Relaxed structures from a DFT study of these cases:
- an Al vacancy with added H near the interface of amorphous Al2O3 on amorphous InGaZnO4
- an Al vacancy near the interface of amorphous Al2O3 on amorphous InGaZnO4

They can include metastable forms and reference structures, such as a clean host or a free molecule. Learned potentials proposed many of the starting structures, and made any amorphous part.

A periodic cell (Al51Ga20In20O158Zn20, charge +1), relaxed in HSE06:
269
Lattice="11 0 0 0 11 0 0 0 25.6374" pbc="T T T"
Ga 8.301 3.766 0.313
O 7.593 9.485 0.263
O 0.264 9.934 0.273
In 2.599 3.976 0.514
O 5.721 7.195 0.627
Zn 6.861 0.225 0.653
Zn 3.565 0.552 0.692
O 9.014 5.343 1.039
Ga 5.702 5.321 1.1
In 10.985 6.149 1.114
In 3.61 7.549 1.055
O 1.421 7.726 1.115
In 9.423 9.098 1.091
O 5.892 3.253 1.204
O 3.851 5.426 1.332
O 3.092 2.229 1.64
O 9.067 2.696 1.613
Zn 10.976 2.911 1.605
O 3.373 9.795 1.585
O 0.413 0.993 1.731
Zn 1.5 9.652 1.823
O 5.702 0.336 2.237
O 0.928 4.479 2.191
O 9.713 7.524 2.518
Ga 5.841 2.11 2.585
O 8.864 10.517 2.635
O 6.416 5.594 2.889
Zn 8.477 5.795 2.877
Ga 10.437 0.32 3.117
O 4.398 7.746 3.083
Ga 2.91 2.021 3.434
In 4.407 9.93 3.426
Zn 8.864 2.836 3.525
O 0.477 9.731 3.496
O 1.147 6.707 3.72
O 7.16 2.01 3.879
O 4.65 2.7 3.905
Ga 10.826 7.966 3.927
Zn 5.024 4.713 4.006
Ga 1.372 4.852 3.973
O 3.008 0.354 4.149
O 9.273 4.566 4.216
Zn 2.963 7.131 4.243
In 6.117 7.4 4.291
O 10.113 1.523 4.437
O 1.721 2.99 4.387
O 6.179 9.471 4.397
In 7.618 10.955 4.397
O 3.24 5.193 4.617
O 7.974 6.984 5.049
Zn 1.699 10.154 4.989
O 3.083 8.831 5.138
Ga 5.756 2.383 5.51
Zn 0.128 2.752 5.639
O 6.179 4.211 5.584
O 10.739 8.111 5.723
O 8.921 10.193 5.843
O 0.822 4.817 5.862
In 8.295 5.067 5.917
O 6.684 0.94 6.104
O 5.171 6.804 6.129
In 2.768 3.987 6.346
O 4.148 2.318 6.579
Zn 0.349 6.49 6.64
In 8.786 8.25 6.64
O 1.022 10.687 6.757
In 3.993 8.278 6.913
Zn 2.785 0.849 7.044
In 9.95 0.359 7.182
O 1.509 2.485 7.175
O 9.761 2.467 7.163
Zn 5.683 5.279 7.313
O 9.475 6.276 7.316
O 4.276 10.36 7.345
O 1.866 7.567 7.535
O 7.511 4.452 7.767
O 7.055 8.804 7.761
Ga 0.944 9.154 7.801
In 6.425 10.828 7.81
O 3.985 4.471 8.081
O 10.216 8.959 8.416
Ga 4.34 2.614 8.525
In 8.054 2.558 8.541
O 8.375 0.367 8.591
O 6.045 1.91 8.669
In 0.259 3.001 8.773
Zn 8.687 5.539 8.961
O 4.247 8.263 9.016
O 3.268 1.094 9.056
Ga 3.908 10.161 9.219
O 10.878 0.975 9.345
O 5.89 5.949 9.256
O 2.008 9.655 9.338
Zn 2.218 7.54 9.516
In 6.346 8.006 9.5
O 9.495 3.849 9.617
Zn 1.597 0.447 9.983
O 1.672 3.867 10.002
Ga 9.998 8.008 10.038
O 5.62 10.456 9.962
Ga 4.473 5.138 10.091
O 8.363 7.078 10.116
O 0.429 6.887 10.252
O 4.432 3.281 10.374
In 9.32 0.254 10.587
Zn 5.972 1.422 10.611
O 7.915 1.846 10.705
O 3.148 6.357 10.707
Ga 2.792 2.945 11.225
O 9.822 9.373 11.302
In 1.16 5.342 11.517
O 2.045 1.331 11.618
O 5.972 8.146 11.558
In 9.124 3.208 11.659
O 5.373 5.703 11.835
Ga 4.248 7.466 11.833
Zn 7.44 6.514 11.932
O 3.555 9.268 11.915
O 10.99 3.651 12.216
O 5.155 1.12 12.312
Zn 5.33 10.143 12.295
O 10.024 1.127 12.482
O 2.854 4.231 12.525
O 8.091 4.781 12.525
Ga 0.826 1.232 12.975
O 8.247 7.88 13.094
O 0.813 8.24 13.057
Ga 9.925 8.788 13.139
Ga 2.316 9.309 13.243
Zn 4.318 5.103 13.46
O 0.544 5.611 13.511
O 3.681 7.036 13.511
Ga 5.752 2.086 13.704
O 7.601 2.204 13.713
O 1.467 10.783 13.934
O 5.8 3.948 13.994
Al 0.085 3.988 14.023
Al 7.71 4.001 14.058
O 6.253 10.041 14.096
O 0.923 2.439 14.295
Al 0.685 7.048 14.417
Ga 7.171 8.457 14.418
O 9.542 10.138 14.388
In 9.175 1.172 14.688
O 9.422 3.55 14.683
O 10.191 7.673 14.945
O 3.02 9.135 15.004
Al 3.635 7.439 15.337
O 5.842 7.442 15.349
O 5.213 1.445 15.386
O 7.546 5.182 15.462
O 4.086 5.635 15.516
O 1.929 6.732 15.573
Al 1.889 10.384 15.704
Al 6.113 10.904 15.659
Al 9.774 9.091 15.831
O 2.971 3.386 15.866
O 0.563 4.271 15.899
O 7.739 0.414 16.143
Al 1.33 2.49 16.063
Al 2.326 5.038 16.078
Al 5.766 5.687 16.068
O 8.049 8.669 16.117
O 2.182 0.971 16.331
O 0.356 9.702 16.421
O 10.499 1.898 16.505
Al 4.473 2.719 16.483
Al 9.748 3.581 16.528
O 8.489 5.106 16.569
O 5.497 9.688 16.799
O 5.627 4.035 16.922
Al 6.603 8.191 17.017
O 8.062 2.783 17.25
O 3.827 7.648 17.266
O 6.511 6.399 17.54
Al 7.205 4.229 17.668
O 2.641 10.081 17.652
Al 7.843 1.127 17.755
O 2.276 5.26 17.84
Al 4.14 9.277 17.831
O 4.188 1.868 17.98
O 1.454 2.616 18.04
Al 0.869 9.544 18.131
Al 2.533 1.011 18.173
O 10.242 3.75 18.336
Al 2.68 6.866 18.377
Al 10.816 1.824 18.531
O 6.434 0.526 18.639
O 1.252 7.854 18.556
O 9.282 0.84 18.732
O 0.832 0.233 18.794
Al 1.172 4.262 18.829
O 6.89 8.513 18.762
O 10.173 9.102 18.76
Al 7.245 6.745 19.154
O 9.019 6.679 19.175
O 7.533 4.69 19.33
Al 10.662 7.438 19.417
Al 5.046 1.471 19.513
Al 9.443 4.946 19.462
O 0.227 5.635 19.609
O 4.558 9.3 19.594
Al 9.446 10.376 19.718
Al 6.375 9.968 19.812
O 3.237 0.801 19.929
O 3.523 6.689 19.917
O 0.421 2.018 20.361
O 2.125 4.08 20.362
O 6.02 6.366 20.387
O 5.946 2.792 20.465
O 7.958 10.279 20.559
Al 0.972 0.272 20.677
Al 4.886 7.738 20.739
O 1.962 9.725 20.81
O 5.516 0.333 20.887
Al 6.125 4.605 20.859
Al 3.689 10.346 20.982
O 9.634 4.534 21.102
Al 2.979 5.461 21.069
O 10.411 10.532 21.124
O 10.932 7.6 21.151
O 6.227 8.778 21.433
Al 1.365 2.936 21.507
O 4.412 4.613 21.709
Al 0.028 5.751 21.717
Al 6.569 1.635 21.833
Al 1.557 8.207 21.79
O 1.804 6.35 22.031
O 3.64 8.342 21.95
Al 7.588 9.633 22.158
O 8.208 2.321 22.304
O 7.13 4.845 22.372
O 1.027 0.595 22.478
Al 8.764 4.142 22.526
O 2.753 2.455 22.556
O 0.56 4.025 22.605
O 3.837 10.895 22.769
Al 10.607 10.313 22.876
O 6.964 0.103 23.019
Al 4.168 3.389 22.963
O 9.065 9.108 22.994
O 5.601 2.384 23.146
O 9.819 5.93 23.101
Al 2.484 0.861 23.324
O 0.788 8.97 23.301
O 5.027 6.528 23.568
Al 4.147 7.995 23.603
Al 6.553 5.81 23.745
Al 9.314 7.473 23.74
Al 5.328 10.862 23.731
Al 8.691 1.702 23.898
O 10.016 0.548 24.189
O 9.336 3.526 24.209
O 7.6 7.196 24.18
Al 0.138 3.961 24.285
O 5.381 9.164 24.258
O 4.102 3.531 24.721
O 2.835 8.087 24.743
O 2.143 0.523 24.974
Al 5.725 2.66 25.044
Al 1.051 8.445 25.02
O 6.702 4.644 25.118
O 5.175 0.841 25.206
O 7.498 1.961 25.194
O 1.041 5.141 25.212
O 10.292 7.694 25.217
Al 6.582 8.246 25.192
O 0.587 2.594 25.319
Al 0.452 0.768 25.516

A periodic cell (Al51Ga20In20O158Zn20, charge -2, net moment 1 μB), relaxed in HSE06:
269
Lattice="11 0 0 0 11 0 0 0 25.6374" pbc="T T T"
O 7.569 9.482 0.24
O 0.249 9.916 0.239
Ga 8.273 3.759 0.294
In 2.569 3.952 0.497
Zn 6.824 0.227 0.591
O 5.695 7.197 0.631
Zn 3.588 0.528 0.685
O 8.973 5.333 1.043
Ga 5.673 5.313 1.084
In 10.948 6.132 1.142
In 3.572 7.532 1.058
O 1.376 7.706 1.095
In 9.398 9.084 1.09
O 5.848 3.23 1.17
O 3.819 5.414 1.275
O 3.337 9.748 1.54
O 3.047 2.213 1.611
O 9.039 2.68 1.582
Zn 10.948 2.866 1.623
O 0.386 0.95 1.716
Zn 1.471 9.64 1.816
O 5.566 0.325 2.105
O 0.889 4.445 2.178
Ga 5.806 2.07 2.548
O 9.689 7.502 2.511
O 8.86 10.48 2.618
O 6.383 5.57 2.858
Zn 8.437 5.778 2.903
Ga 10.428 0.282 3.122
O 4.368 7.716 3.064
Ga 2.884 1.991 3.41
In 4.373 9.892 3.39
Zn 8.814 2.81 3.506
O 0.461 9.697 3.494
O 1.138 6.687 3.662
O 7.153 1.898 3.783
O 4.626 2.644 3.871
Ga 10.81 7.929 3.927
O 2.943 0.295 4.048
Zn 5.029 4.671 4.025
Ga 1.347 4.83 3.953
O 9.226 4.527 4.214
Zn 2.957 7.085 4.261
In 6.091 7.38 4.288
O 6.181 9.452 4.29
O 10.085 1.508 4.406
O 1.681 2.949 4.357
In 7.637 10.911 4.415
O 3.213 5.142 4.535
O 7.952 6.945 5.024
Zn 1.689 10.12 5.011
O 3.07 8.798 5.12
Ga 5.699 2.335 5.521
O 6.198 4.128 5.517
Zn 0.077 2.748 5.643
O 10.709 8.044 5.71
O 0.793 4.805 5.816
O 8.946 10.155 5.838
In 8.24 5.023 5.933
O 6.645 0.881 6.058
O 5.109 6.78 6.07
In 2.734 3.917 6.284
O 4.098 2.224 6.522
Zn 0.328 6.455 6.683
In 8.777 8.209 6.674
O 1.007 10.636 6.763
In 3.966 8.254 6.927
Zn 2.757 0.829 7.112
O 9.719 2.457 7.131
In 9.958 0.348 7.195
O 1.447 2.456 7.16
O 9.449 6.233 7.328
O 4.201 10.336 7.338
Zn 5.608 5.327 7.394
O 1.843 7.538 7.569
O 7.022 8.756 7.737
O 7.452 4.436 7.762
In 6.399 10.803 7.792
O 3.924 4.432 7.887
Ga 0.953 9.135 7.873
O 10.213 8.91 8.43
In 8.034 2.558 8.539
Ga 4.335 2.696 8.509
O 8.363 0.354 8.555
O 6.024 1.933 8.619
In 0.234 3.016 8.793
Zn 8.576 5.522 8.994
O 4.217 8.251 9.005
O 3.286 1.142 9.074
O 10.887 0.953 9.287
O 5.875 5.996 9.277
Ga 3.903 10.141 9.251
O 2.001 9.676 9.361
O 9.454 3.825 9.617
Zn 2.308 7.494 9.577
In 6.325 8.048 9.571
O 5.668 10.431 9.807
Zn 1.61 0.468 9.997
O 1.621 3.879 10.024
O 8.362 7.081 10.125
Ga 10.002 7.947 10.058
O 4.447 3.406 10.326
O 0.49 6.93 10.358
Zn 5.967 1.372 10.55
Ga 4.7 5.247 10.453
In 9.337 0.266 10.555
O 7.918 1.805 10.681
O 3.211 6.382 10.833
Ga 2.835 2.972 11.183
O 9.778 9.374 11.262
O 2.03 1.391 11.584
In 1.215 5.346 11.62
O 6.054 8.262 11.637
In 9.046 3.188 11.716
O 3.592 9.35 11.862
Zn 7.366 6.577 12.04
Ga 4.349 7.481 12.032
O 5.364 5.808 12.124
O 5.099 1.196 12.186
O 10.87 3.761 12.286
Zn 5.347 10.166 12.389
O 10.109 1.003 12.454
O 2.791 4.16 12.547
O 7.972 4.747 12.473
Ga 0.888 1.215 12.981
Ga 9.931 8.924 13.06
O 8.65 7.576 13.232
Ga 2.456 9.153 13.328
O 0.695 8.32 13.358
Zn 4.353 4.711 13.504
O 3.354 7.413 13.557
Ga 5.969 1.717 13.714
O 7.85 2.203 13.677
O 0.631 5.635 13.66
O 1.597 10.775 13.878
O 5.825 3.595 14.048
O 6.333 10.708 13.969
Al 0.005 4.039 14.075
Al 7.6 4.042 14.058
O 0.769 2.423 14.322
O 9.631 10.024 14.511
Al 0.704 7.051 14.612
In 9.235 1.068 14.726
O 9.356 3.882 14.83
Ga 8.424 7.019 14.958
O 7.327 5.543 15.078
O 3.111 9.255 15.182
O 4.063 5.621 15.347
Al 3.705 7.51 15.37
O 5.32 1.47 15.545
O 10.214 7.378 15.498
O 5.599 7.525 15.525
Al 1.918 10.457 15.631
Al 6.197 10.938 15.682
O 2.992 3.38 15.838
O 1.97 6.801 15.761
O 0.609 4.257 16.01
Al 5.734 5.771 15.967
Al 9.826 9.066 16.024
Al 1.336 2.523 16.056
Al 2.414 5.06 16.066
O 7.856 0.338 16.243
O 8.126 8.442 16.188
O 2.157 1.005 16.34
Al 4.561 2.799 16.432
O 0.449 9.72 16.403
O 10.457 1.893 16.495
Al 9.767 3.583 16.583
O 5.524 9.779 16.815
O 5.655 4.161 16.878
Al 6.527 8.229 16.905
O 8.002 2.894 17.208
O 8.994 5.092 17.393
O 3.86 7.68 17.376
O 6.721 6.332 17.498
Al 7.224 4.43 17.668
Al 7.849 1.234 17.755
Al 4.154 9.329 17.815
O 2.697 10.207 17.775
O 2.424 5.232 17.85
O 4.195 2.01 17.979
O 1.45 2.619 18.067
Al 0.953 9.615 18.107
Al 2.579 1.089 18.156
Al 2.644 6.893 18.354
O 10.248 3.588 18.477
O 6.441 0.608 18.644
Al 10.82 1.82 18.598
O 1.294 7.97 18.597
O 10.144 9.136 18.599
Al 1.116 4.334 18.685
O 6.751 8.54 18.697
O 0.795 0.243 18.84
O 9.255 0.891 18.774
O 0.103 5.766 19.06
Al 7.196 6.848 19.178
Al 9.409 5.092 19.323
Al 10.645 7.484 19.333
O 7.467 4.721 19.421
Al 5.058 1.559 19.474
O 8.915 6.865 19.458
O 4.533 9.375 19.622
Al 9.445 10.372 19.652
Al 6.347 10.019 19.752
O 3.259 0.922 19.921
O 3.416 6.756 19.953
O 0.398 1.973 20.439
O 1.896 4.237 20.358
O 5.925 6.423 20.36
O 5.928 2.836 20.467
O 7.952 10.218 20.49
Al 0.938 0.253 20.71
Al 4.812 7.796 20.717
Al 6.139 4.657 20.794
O 2.01 9.781 20.846
O 5.524 0.387 20.868
Al 3.705 10.485 20.921
O 9.757 4.685 21.01
Al 2.928 5.498 21.069
O 0.057 7.529 21.064
O 10.395 10.444 21.094
Al 1.291 3.009 21.485
O 6.171 8.808 21.451
O 4.356 4.614 21.658
Al 6.561 1.691 21.797
Al 0.036 5.802 21.829
Al 1.629 8.203 21.777
O 3.586 8.274 21.995
Al 7.568 9.638 22.105
O 8.226 2.359 22.245
O 1.799 6.313 22.151
O 7.159 4.882 22.323
Al 8.823 4.199 22.422
O 0.977 0.518 22.526
O 2.687 2.466 22.511
O 0.474 4.008 22.653
O 3.827 10.93 22.73
Al 4.127 3.393 22.913
Al 10.581 10.273 22.865
O 6.968 0.123 22.979
O 9.029 9.097 22.972
O 5.595 2.436 23.111
O 9.774 5.958 23.114
Al 2.452 0.865 23.308
O 0.746 8.905 23.282
O 5.013 6.481 23.607
Al 4.128 7.943 23.619
Al 6.554 5.788 23.721
Al 5.322 10.842 23.671
Al 9.264 7.49 23.757
Al 8.671 1.722 23.853
O 9.968 0.536 24.172
O 9.297 3.542 24.185
O 7.566 7.189 24.185
O 5.352 9.153 24.239
Al 0.087 3.927 24.326
O 4.05 3.508 24.678
O 2.81 8.062 24.744
O 2.141 0.531 24.967
Al 5.694 2.665 25.002
Al 1.023 8.414 25.008
O 5.154 0.841 25.126
O 6.676 4.629 25.098
O 7.472 1.961 25.152
O 0.99 5.122 25.224
O 10.244 7.689 25.224
Al 6.546 8.24 25.188
O 0.546 2.561 25.326
Al 0.435 0.74 25.497

A periodic cell (Al51Ga20HIn20O158Zn20, charge -2), relaxed in r2SCAN:
270
Lattice="11 0 0 0 11 0 0 0 25.6374" pbc="T T T"
O 7.59 9.475 0.234
O 0.283 9.905 0.249
Ga 8.301 3.745 0.293
In 2.583 3.936 0.485
Zn 6.87 0.229 0.612
Zn 3.606 0.513 0.685
O 5.74 7.182 0.676
Ga 5.704 5.291 1.081
O 8.979 5.325 1.064
In 10.961 6.123 1.137
In 3.599 7.511 1.079
O 1.398 7.698 1.12
In 9.421 9.081 1.086
O 5.869 3.224 1.176
O 3.846 5.386 1.308
O 3.083 2.193 1.616
O 9.066 2.658 1.595
Zn 10.97 2.867 1.629
O 3.36 9.752 1.56
O 0.41 0.952 1.734
Zn 1.491 9.624 1.835
O 5.643 0.302 2.164
O 0.919 4.443 2.171
O 9.685 7.5 2.53
Ga 5.816 2.074 2.558
O 8.858 10.502 2.608
O 6.412 5.543 2.875
Zn 8.46 5.773 2.923
Ga 10.434 0.288 3.133
O 4.372 7.702 3.093
Ga 2.88 1.992 3.413
In 4.383 9.888 3.423
Zn 8.843 2.819 3.509
O 0.461 9.694 3.505
O 1.129 6.684 3.688
O 7.165 1.951 3.81
O 4.624 2.653 3.881
Zn 5.022 4.677 4.009
Ga 1.343 4.827 3.959
Ga 10.8 7.93 3.952
O 2.952 0.308 4.088
O 9.291 4.523 4.23
Zn 2.949 7.085 4.28
In 6.109 7.349 4.293
O 1.664 2.948 4.358
O 6.178 9.433 4.367
In 7.62 10.926 4.39
O 10.076 1.482 4.458
O 3.213 5.144 4.551
O 7.978 6.921 5.042
Zn 1.681 10.136 5.019
O 3.053 8.803 5.13
Ga 5.701 2.357 5.523
O 6.19 4.155 5.534
Zn 0.077 2.775 5.64
O 10.715 8.055 5.744
O 0.793 4.809 5.841
O 8.921 10.152 5.831
In 8.273 4.988 5.957
O 6.646 0.902 6.064
O 5.103 6.767 6.085
In 2.742 3.943 6.32
O 4.098 2.244 6.544
Zn 0.32 6.452 6.704
In 8.764 8.21 6.69
O 0.984 10.655 6.759
In 3.965 8.253 6.935
In 9.934 0.409 7.133
Zn 2.745 0.834 7.095
O 9.687 2.541 7.123
O 1.44 2.461 7.17
O 4.183 10.341 7.348
Zn 5.617 5.327 7.382
O 9.451 6.226 7.378
O 1.822 7.541 7.58
O 7.432 4.446 7.79
O 7.002 8.749 7.757
In 6.372 10.8 7.781
Ga 0.911 9.143 7.86
O 3.934 4.447 7.96
O 8.346 0.378 8.534
Ga 4.314 2.684 8.541
O 10.174 8.92 8.451
In 7.998 2.576 8.574
O 5.991 1.916 8.658
In 0.189 3.074 8.78
Zn 8.531 5.545 9.034
O 4.197 8.246 9.032
O 3.27 1.132 9.072
O 10.864 0.996 9.259
O 5.898 6.008 9.277
Ga 3.864 10.135 9.273
O 1.956 9.689 9.356
Zn 2.278 7.489 9.562
In 6.316 8.07 9.612
O 9.412 3.854 9.676
O 5.651 10.409 9.823
Zn 1.582 0.502 9.965
O 1.575 3.98 9.999
Ga 9.976 7.986 10.092
O 8.34 7.096 10.202
O 4.417 3.379 10.395
Ga 4.688 5.236 10.405
O 0.47 6.982 10.394
In 9.313 0.286 10.522
Zn 5.942 1.315 10.57
O 7.862 1.819 10.7
O 3.184 6.353 10.793
Ga 2.733 3.076 11.18
O 9.799 9.419 11.293
O 2.027 1.441 11.55
In 1.107 5.399 11.659
O 6.005 8.293 11.709
In 9.025 3.165 11.783
O 3.507 9.325 11.796
Ga 4.286 7.464 11.969
O 5.361 5.827 12.08
Zn 7.396 6.534 12.086
O 5.209 1.002 12.28
O 10.907 3.692 12.297
O 10.049 1.049 12.422
Zn 5.303 10.074 12.4
O 2.686 4.228 12.594
O 8.031 4.782 12.595
Ga 0.838 1.256 12.914
Ga 9.871 9.05 13.125
O 8.397 7.867 13.268
Ga 2.353 9.108 13.256
Zn 4.271 4.831 13.481
O 3.282 7.372 13.493
O 0.563 8.313 13.471
Ga 5.884 1.919 13.674
O 7.75 2.191 13.699
O 0.385 5.679 13.672
O 1.533 10.762 13.753
O 5.737 3.699 13.948
Al 0.01 4.003 14.106
Al 7.606 4.054 14.17
O 6.345 10.114 14.161
O 0.769 2.368 14.336
Ga 7.186 8.493 14.465
O 9.567 10.106 14.603
Al 0.556 7.031 14.711
In 9.294 1.248 14.838
O 9.396 3.664 14.854
O 3.089 9.27 15.078
O 4.067 5.711 15.344
Al 3.614 7.535 15.316
O 5.746 7.574 15.34
O 5.312 1.428 15.408
O 7.277 5.201 15.432
Al 1.892 10.49 15.499
O 1.938 6.787 15.714
Al 6.208 10.939 15.747
O 3.043 3.388 15.786
O 10.216 7.394 15.838
O 0.671 4.269 15.955
Al 5.713 5.758 15.994
Al 1.383 2.509 16.068
Al 2.428 5.052 16.057
O 7.83 0.467 16.244
O 8.008 8.7 16.179
Al 9.761 9.136 16.199
O 2.228 0.983 16.27
H 9.695 6.655 16.267
O 0.482 9.747 16.32
Al 4.602 2.807 16.415
O 10.55 1.922 16.578
Al 9.81 3.668 16.708
O 5.523 9.761 16.867
O 5.596 4.165 16.963
Al 6.552 8.228 17.04
O 8.083 2.951 17.222
Al 7.377 4.605 17.347
O 9.12 5.243 17.288
O 3.868 7.691 17.285
O 6.559 6.472 17.505
Al 7.885 1.316 17.793
O 2.444 5.229 17.829
O 2.738 10.21 17.777
O 4.284 1.91 17.901
Al 4.164 9.317 17.86
O 1.58 2.592 18.039
Al 0.999 9.643 18.014
Al 2.651 1.07 18.117
Al 2.658 6.892 18.326
O 10.098 9.175 18.406
O 10.415 3.562 18.531
O 1.308 8.001 18.524
Al 10.893 1.82 18.594
O 6.499 0.607 18.652
Al 1.171 4.293 18.718
O 0.822 0.216 18.819
O 9.294 0.913 18.78
O 6.829 8.559 18.784
Al 9.453 5.093 19.148
O 0.208 5.784 19.127
Al 7.236 6.79 19.186
O 7.474 4.829 19.265
Al 10.671 7.502 19.266
Al 5.119 1.574 19.449
O 8.973 6.905 19.391
O 4.572 9.367 19.643
Al 9.469 10.371 19.613
Al 6.398 10.033 19.783
O 3.32 0.945 19.897
O 3.451 6.763 19.911
O 0.471 1.929 20.43
O 6.006 2.84 20.444
O 1.976 4.181 20.354
O 5.971 6.442 20.409
O 8.002 10.247 20.524
Al 0.985 0.218 20.69
Al 6.223 4.657 20.714
Al 4.851 7.797 20.742
O 2.093 9.781 20.848
O 5.561 0.401 20.871
O 9.729 4.721 20.906
Al 3.767 10.529 20.916
Al 2.965 5.489 21.035
O 0.073 7.623 21.001
O 10.453 10.383 21.046
Al 1.321 2.984 21.485
O 6.185 8.838 21.501
O 4.393 4.617 21.645
Al 10.998 5.858 21.662
Al 6.609 1.699 21.799
Al 1.665 8.197 21.759
O 3.604 8.19 22.019
O 1.765 6.283 22.063
Al 7.608 9.645 22.129
O 8.286 2.341 22.241
O 7.216 4.854 22.286
Al 8.907 4.191 22.37
O 1.01 0.482 22.521
O 2.71 2.462 22.533
O 0.385 3.922 22.609
O 3.867 10.919 22.738
Al 10.62 10.251 22.841
Al 4.16 3.402 22.904
O 7.001 0.124 23.007
O 9.814 5.97 23.04
O 9.072 9.095 22.983
O 5.631 2.44 23.109
Al 2.48 0.849 23.31
O 0.784 8.882 23.28
Al 4.159 7.903 23.641
Al 6.605 5.751 23.689
O 5.055 6.446 23.661
Al 9.301 7.473 23.743
Al 5.356 10.817 23.698
Al 8.707 1.716 23.86
O 10.009 0.53 24.178
O 9.315 3.547 24.209
O 7.605 7.162 24.186
Al 0.11 3.919 24.306
O 5.368 9.127 24.268
O 4.079 3.505 24.679
O 2.835 8.032 24.763
O 2.166 0.516 24.973
Al 5.725 2.663 24.999
Al 1.052 8.395 25.009
O 6.705 4.6 25.086
O 5.182 0.831 25.151
O 7.502 1.944 25.165
O 1.011 5.131 25.194
O 10.274 7.666 25.223
Al 6.577 8.208 25.197
O 0.589 2.565 25.338
Al 0.458 0.733 25.5
